Calculations on the transition state in the aqueous cleavage of the Ge-Ge bond of GeH3-GeH3 (a cluster model of germanium) by HF2⁻ with NH4⁺ (3 further explicit waters, etchant at 1 mol/L, its parts already together, direct path with no adduct; at this point: Ge-F forms, Ge-Ge breaks and H transfer) with B3LYP-D4/C-PCM yield a d(Ge–Ge) for the bond to the leaving group of 3.520 angstrom, an imaginary frequency magnitude of 566 cm^-1, an incipient Ge–F bond length of 1.847 angstrom and an angle of the bond being formed to the leaving-group bond of 173 degrees.
Calculations on the first transition state in the aqueous oxidation of the Ge-Ge bond of Ge(OH)2F-GeH3 (a cluster model of germanium) by H2O2 (3 further explicit waters, etchant at 1 mol/L, multistep oxidation; at this point: Ge-O forms and H transfer) with B3LYP-D4/C-PCM yield a d(Ge–Ge) for the bond to the leaving group of 2.440 angstrom, an imaginary frequency magnitude of 370 cm^-1, an incipient Ge–O bond length of 2.099 angstrom and an angle of the bond being formed to the leaving-group bond of 92 degrees.
Calculations on the first intermediate in the aqueous cleavage of the Ge-Ge bond of Ge(OGeH3)3-GeH3 (a cluster model of germanium under its native oxide) by F⁻ (3 further explicit waters, etchant at 1 mol/L, associative path; at this point: adduct) with B3LYP-D4/C-PCM yield a d(Ge–Ge) for the bond to the leaving group of 2.432 angstrom, a new Ge–F bond length of 1.987 angstrom and an entering group–reaction centre–leaving group bond angle of 86 degrees.